Ga5NPAs3 (Cm, #8), (010)-oriented surface, d_slab = 7.6 Å; HSEsol; theoretical band gap 2.1 eV